Calculated properties

B20 ruthenium monosilicide was studied in HSE06+SOC, where its undoped conductivity over relaxation time (600 K) equals 0.065 ×10¹⁸ per Ω m s and its undoped conductivity over relaxation time (900 K) equals 0.82 ×10¹⁸ per Ω m s.
Within r2SCAN, BaMgSn in Pnma (at 600 K) is found to have a frequency below which heat is carried (50%) of 41 cm-1 and a frequency below which heat is carried (90%) of 77 cm-1.